Calculated properties

HSE06 with spin-orbit coupling gives hexagonal WB$_{2}$P$_{4}$ (P6$_{3}$mc) a SOC-induced band gap narrowing (HSE06) of 0.00 eV.